{"compound": "thermal ALD of HfSi on Si-terminated HfSi(210) (axes b < c < a) from Hf(CH3)2Cp2, then SiH3N(CH3)2", "system": "doses: 10 Pa for 2 s then 100 Pa for 10 s, with 5 s purges", "method": "a mean-field microkinetic model on rev-vdW-DF2 (worse than guessing on published processes)", "remark": "this model missed its lab check; the model has no sink for the precursor's carbon, so any that stays limits growth; no growth of HfSi, with solid Si3N4 favoured; that may be false, as this functional puts deposition too far uphill", "net Hf growth per cycle (100 °C) [atoms/nm²]": 0.00, "net Si growth per cycle (100 °C) [atoms/nm²]": 0.00}